1. HfTaRu2 in Fm-3m: r2SCAN average volume per atom 16.2 Å3/atom
2. Y5IrZn4 in P4/mmm, (110) surface, 9.9 Å film: HSE12 DOS within ~0.2 eV of EF 0.555 states/eV per atom
3. Li2RuSnO6 in Pnn2: PBEsol DOS within ~0.4 eV of EF 0.360 states/eV per atom, spin polarisation near the Fermi level 47.44 %, G_VRH 45.97 GPa, VRH-averaged elastic modulus E 119.2 GPa, maximum site-projected spin moment 1.027 μB, Poisson's ratio from the Hill-averaged bulk and shear moduli 0.296
4. InMnVF6 in P312, neutral F vacancy defect (Va_F), supercell size: 27 atoms: r2SCAN total magnetic moment per cell 22 μB, maximum site-projected spin moment 4.407 μB
5. CuGeO3 (copper germanate) in P21/c, (010)-oriented surface, 6.8 Å thick film: r2SCAN surface energy 1.09 J/m2
6. Ba2VO4 in I4/mmm, (001) surface, 13.3 Å film: MS0 maximum site-projected spin moment 0.982 μB
7. Mn2FeAl3 in P4/mmm, (101) surface, 8.1 Å film: SevenNet-0 (machine-learned potential) surface energy 1.96 J/m2
8. MgPb6S7 in P-1, Sb-on-S substitution (Sb_S) (site 4 of 4), site fraction 1/14: HSE06 (remark: doubtful: it includes the strain energy of another functional's geometry) substitution energy E_sub 2.67 eV